Computed values

With r2SCAN meta-GGA, we obtain for the (101) surface of Cu2ScO4 (I41/a) (ending in O over ScO and, on the other side, ending in O over O and 3 Cu) a mean surface energy of 1.46 J/m², a filled surface states above valence top of 0.16 eV and a mean tensile surface stress averaged over directions of 1.4 N/m.

Calculations on the (10-11) surface of Al2Pd3Sr (#191) (Al termination above Pd and, on the other side, SrPd2 termination above Al) with r2SCAN meta-GGA yield a mean surface energy of 1.37 J/m² and a mean tensile surface stress averaged over directions of 0.8 N/m.

With r2SCAN meta-GGA, we obtain for the (110) surface of BaNb8O14 (#55) (half a plane of Ba2O2 termination above Nb) a mean surface energy of 1.32 J/m² and a mean tensile surface stress averaged over directions of -0.4 N/m.

Calculations on the (001) surface of O7Si2Tb2 (#2) (O termination above 2 O) with r2SCAN meta-GGA yield a mean surface energy of 0.90 J/m², a filled surface states above valence top of 0.53 eV, an empty surface states below conduction bottom of 0.32 eV and a mean tensile surface stress averaged over directions of 2.4 N/m.

With r2SCAN meta-GGA, we obtain for the (001) surface of double perovskite CdO6Sr2W (#14) (O termination above 2 Sr and, on the other side, 2 O termination above CdW) a mean surface energy of 1.15 J/m², a filled surface states above valence top of 0.50 eV and a mean tensile surface stress averaged over directions of 1.1 N/m.

Calculations on the (001) surface of Zr3Cu4Si6 (I4/mmm) (ending in 2 Cu over Si and, on the other side, ending in Si over Zr) with r2SCAN meta-GGA yield a mean surface energy of 2.01 J/m² and a mean tensile surface stress averaged over directions of 1.0 N/m.

With r2SCAN meta-GGA, we obtain for the (100) surface of B6Eu (#221) (Eu termination above B and, on the other side, B termination above 4 B) a mean surface energy of 2.52 J/m² and a mean tensile surface stress averaged over directions of -1.7 N/m.

Calculations on the (01-15) surface of ordered Ca2Ge0.5Si0.5 (#166) (Ca termination above Si and, on the other side, Ca termination above Ge) with r2SCAN meta-GGA yield a mean surface energy of 0.71 J/m², a filled surface states above valence top of 0.34 eV and a mean tensile surface stress averaged over directions of 0.6 N/m.